DFT-PBEsol predicts that gallium substituting for zinc (site 1 of 2) in rhombohedral Zn2HfSnO6 (R3, #146) (1/8 substitution) has a lattice constant a of 5.284 angstrom, a lattice parameter c of 14.21 angstrom, a mean dopant–neighbour distance over the 3 closest atoms of 1.938 angstrom and a relative change in volume per atom of 0.653 %.

DFT-PBEsol predicts that RbCl (Cmmm) (under -1.2% of biaxial strain in the (110) plane) has a lattice constant a of 5.432 angstrom, a unit cell dimension b of 5.543 angstrom and a lattice parameter c of 3.841 angstrom.

DFT-PBEsol predicts that tin substituting for gallium in tetragonal GaP (gallium monophosphide) (I-4m2, #119) (25% Sn-doped, under +2.4% (001) epitaxial strain) has a lattice constant a of 3.936 angstrom, a lattice parameter c of 5.590 angstrom, a mean dopant–neighbour distance over the 4 closest atoms of 2.587 angstrom and a relative change in volume per atom of 5.122 %.

DFT-PBE gives P substituting for Si in zinc-blende SiGe (F-43m) (1 in 16) a lattice constant a of 5.595 angstrom, a mean dopant–neighbour distance over the 4 closest atoms of 2.439 angstrom and a relative change in volume per atom of -0.137 %.